| Compound | Symmetry | Theory | B/G | Longitudinal wave speed c_L [km s⁻¹] | Shear-wave speed c_s [km s⁻¹] | Debye velocity [km s⁻¹] | T_Debye [K] | κ_min [W/m-K] |
|---|---|---|---|---|---|---|---|---|
| RhSF | P21/c, monoclinic | r2SCAN | 2.89 | 5.46 | 2.65 | 2.98 | 364 | 1.0 |